First-principles data

| Compound | Case | Functional | Remark | Integral reaction energy at this coverage, averaged from zero coverage [eV] |
|---|---|---|---|---|
| Si(111) terminated with 1 ML H (one per top Si atom) and loaded with 1.7 HCl/nm² | reaction HCl(g) → HCl(surface, split or whole), 1.15 nm² cell | (RPA+rSE)@PBEsol//r²SCAN+rVV10 | r2SCAN+rVV10 missed its lab check on metals; a rebuilt layer, which a real surface needn't reach | -0.40 |